First-principles data

Pd4AuCuSn4 in Pm by r2SCAN+rVV10 => density of states within about 0.2 eV of the Fermi level 0.318 states/eV per atom